BAs (space group F-43m), in biaxial tension in (110), equal strains in the plane, free along its normal / RPBE (remark: not checked against measurements) / theoretical strength σth under biaxial loading (first maximum of true stress vs. strain) 23.7 GPa / biaxial engineering strain at peak stress 16 %